At the r2SCAN level, V_O with added H near the a-SiO2/a-InGaZnO4 interface (within non-crystalline SiO2, 5.6 Å from interface no. 1) (remark: one site in one model; the passivant doesn't stay bonded at the defect; binding against interstitial H probably comes from the glass's unlike sites, not an attraction; an unsure charge correction; its depth differs with its charge; not checked against measurements) shows a binding energy (positive if bound) relative to interstitial H 4.1 Å into the amorphous SiO2 (Fermi level at mid-gap of amorphous InGaZnO4) of 0.78 eV.